DFT results

SrSi2O5 (Cmce) | r2SCAN meta-GGA | electron mass parallel to the b-axis: 0.39 mₑ | me* along a: 0.43 mₑ | electron effective mass along the c axis: 0.58 mₑ
TlBa2NbO6 (I4/m) | r2SCAN meta-GGA | in-plane (ab) electron effective mass: 0.34 mₑ | electron effective mass along the c axis: 0.36 mₑ
Nb3V(PO4)6 (P1) | r²SCAN+U | electron mass 20° off the [01−1] direction: 6.4 mₑ | effective mass of electrons normal to the (100) plane: 6.7 mₑ | electron effective mass at 12° from the c axis: 8.0 mₑ
LaAcN2 (R-3m) | r2SCAN meta-GGA | in-plane (ab) electron effective mass: 0.28 mₑ | electron effective mass along the c axis: 0.27 mₑ